Simulation summary

W thermal ALD on W(110) with WF6 as the precursor and B2H6 as the co-reactant, doses: 10 Pa for 2 s then 100 Pa for 10 s, with 5 s purges / a mean-field microkinetic model on r2SCAN+rVV10//rev-vdW-DF2 (worse than guessing on published processes) (remark: this model missed its lab check; no growth of W, with solid WB4 favoured; that may be false, as this functional puts deposition too far uphill) / net W growth per cycle at 100 °C: 0.00 atoms/nm²